Computed values

pristine (0001) facet of α-phase Al2O3, surface Al atom (bonded to 3 O, and to F of the adsorbate; 0.2 Å above the adsorbate-free surface's top heavy atom) beside intact adsorbed CHF3, θ = 0.73 nm⁻² by r2SCAN on r2SCAN+rVV10 geometries -> ground-state QTAIM charge of Al 2.48 e, Bader charge on Al in the core-hole state, including the charge of the hole 2.97 e